DFT results

* clean cobalt (0001) surface, reaction OH* → O* + H* (ligand's decomposition on a metal; following H2O → OH* + H), 0.84 nm² cell: r2SCAN+rVV10 q_Bader of the reacting O atom at the TS -1.00 e, q_Bader of the reacting H atom at the TS 0.10 e